Computed values

crystal	symmetry	case	theory	energy in RPBE above the mixture of its competing phases [meV per atom]
NbAs₂	#12	compare: mixture	RPBE against the same mixture relaxed again	-42
HfIr12In3B2	P-4m2	compare: mixture	RPBE against the same mixture relaxed again	24
Fe₂TaSi	#225	compare: mixture	RPBE against the same mixture relaxed again	61
ordered Cs₀.₅Rb₀.₅Au	#166	compare: mixture	RPBE against the same mixture relaxed again	-33